Simulation summary

otherwise clean (110)-oriented InAs surface, reaction H* + H* → H2(g) (recombinative desorption) at two bonded surface atoms (In-H and As-H), 1.57 nm² supercell by r2SCAN+rVV10 → E_ZPE(TS) − E_ZPE(initial state) -0.07 eV, change in the reaction energy on including ZPE, with the products fully separated -0.09 eV